When Ti₃ON (Imm2) is calculated with DFT (r2SCAN), the modulus of rigidity (G) is 91 GPa and the Young modulus is 238 GPa.